r2SCAN gives intermetallic MnNi3Ga [C2/c] a log moment slope with log volume of 0.82 and a hydrostatic bulk modulus of 173 GPa.

r2SCAN predicts that intermetallic Ti12SnBi3 [Pmmm] has a log moment slope with log volume of 1.57 and a hydrostatic bulk modulus of 108 GPa.